Computed values

Formula	Symmetry	Theory	Result
PbNaCsTe<sub>2</sub>	I-4m2	r²SCAN	total magnetic moment per atom 0.0 μB/atom
Bi<sub>2</sub>MgBa<sub>3</sub>	I4/mmm	GGA-PBE	total magnetic moment per atom 0.0 μB/atom
lithium metaplumbate	C2/c	r²SCAN	cell volume per atom 11 Å³/atom
RuMg<sub>2</sub>LaO<sub>6</sub>	P2<sub>1</sub>	r²SCAN	maximum atomic magnetic moment μ<sub>max</sub> 1.52 Bohr magnetons; magnetization 0.00 T; E(lowest non-FM order) − E(FM) -23 meV per magnetic atom